At the r2SCAN+rVV10 level, GaAs(110) slab, initially bare, with O surface coverage of 17.7 atoms per square nanometre (surface unit cell of 1.35 nm²) (remark: a rebuilt layer, which a real surface needn't reach; from a provisional projection) shows a mean ICOHP of the intact back bonds to As before the modification (surface Ga bonded to 1 O of the added atoms) of -4.90 eV and a mean ICOHP of the intact back bonds to As after the modification (surface Ga bonded to 1 O of the added atoms) of -4.88 eV.